yttrium oxyselenide in P-3m1, trigonal, +1.2% biaxial strain in the (0001) plane
functional: DFT-PBEsol
atomic volume: 17.1 A^3/atom